Calculated properties

- Fe2Ni in Cmme, no. 67: MACE-MPA-0 (machine-learned potential) lowest Γ-point phonon frequency excluding acoustic modes (imaginary reported as negative) 44.76 cm-1